Simulation summary

Compound & Space group & Functional & ΔHf [eV atom⁻¹] \\
\hline
Gd2Ni2Cl & P63/mmc & r²SCAN+rVV10 & -0.9 \\